CdZnGe2P4 in I-4, No. 82 by HSE06 hybrid DFT => calculated bandgap 1.86 eV